First-principles data

| formula | symmetry | case | theory | remark | result |
|---|---|---|---|---|---|
| SnHg3Se4 | I-42m | - | PBEsol | doubtful: the gap is so narrow that the bands may be crossed or inverted | computed smallest direct gap 1.017 eV |
| SnTaNbO6 | Cm | (010) face, 5.8 Å film | HSEsol | - | computed smallest direct gap 3.912 eV |
| HfTa3WC5 | I4mm | (110) face, 4.5 Å film | HSE12s | - | work function 3.3 eV |
| SnPt3S4Se4 | P-3m1 | - | rVV10 | - | elastic constant C13 27.83 GPa; elastic constant C33 36.89 GPa; elastic constant C44 16.83 GPa; Poisson's ratio (Hill average) 0.262 |